First-principles data

ordered Hf0.5Zr0.5O2 (Cmmm) / PBEsol / volume per atom: 12.5 A^3/atom
Sr2LiAuIn4 (Amm2) / vdW-DF3-opt1 / mean density of states in a window of roughly ±0.2 eV centred on E_F: 0.457 states/eV per atom
CrSn4C5 (P3m1) / PET-OMat-S (machine-learned potential) / E_form: 0.78 eV atom⁻¹
SnHgSe2 (P3m1) / rev-vdW-DF2 / E_form: -0.15 eV atom⁻¹